Crystal & System & Method & Remark & E(0/-1) − EV, with EV of Ge [eV] \\
\hline
regular Ge-Ge bond with an added N atom near the GeO2/Ge(001) interface & 1.1 Å from interface 1 on the Ge side & TASK & one site in one model; a metastable level in HSE06; a nearby site is lower; a lower state of another sort isn't counted; the same calculation in HSE06 missed its lab check & 0.23 \\